Calculated properties

Compound  Space group  Method  Remark  ω_max(Γ) [cm^-1]
Pb4Hg2SnTe7  R3m  MACE-MPA-0 (machine-learned potential)  without LO-TO splitting  130
Ba3SrTa2O9  P-3m1  hybrid DFT (HSE06)  without LO-TO splitting  850